Calculated properties

crystal  space group  system  theory  result
Li₁₅Cu₈Ge₆  R3̄m, no. 166  wavelength: 633, thickness: 10  DFT (r2SCAN)  reflectance contrast between polarisations at 633 nm 13 points; color coordinate difference a* − b* -41
Nb3B5  P-62m  -  DFT (r2SCAN)  total solar absorptance of a smooth, flat surface 46 %; −Re(ε)/Im(ε) at a wavelength of 633 nm 0.00; reflectivity R(λ = 633 nm) 53 %
rock salt PaP  -  -  DFT (r2SCAN)  density 9.82 g cm⁻³; E_compound − E_competing phases -263 meV atom⁻¹; cohesive energy per atom 6.34 eV per atom; density of states at the Fermi level 0.81 per eV per atom
NbMoSi₄  P4/mmm, no. 123  -  DFT (r2SCAN)  density 5.97 g cm⁻³; E_compound − E_competing phases 62 meV atom⁻¹; cohesive energy per atom 5.56 eV per atom; density of states at the Fermi level 0.21 per eV per atom
KPt₅(CN)₁₁  C2, no. 5  -  hybrid DFT (HSE06)  calculated E_gap 4.23 eV
Tl₂PbSb  P4/nmm, no. 129  -  DFT (r2SCAN)  r2SCAN full-QHA average linear CTE at 300 K 46.3 ppm/°C; fraction of the positive contribution to thermal expansion canceled by modes with negative Grüneisen parameters at 300 K (r2SCAN) 0.0 %; r2SCAN adiabatic barocaloric coefficient dT/dp at 300 K 21.1 K/GPa
NiCuAl₃  P3m1, no. 156  -  DFT (r2SCAN)  formation energy per atom -0.46 eV per atom
Na5AgTe3  I-4m2  -  DFT (PBEsol)  magnetic moment per atom 0.00 μ_B/atom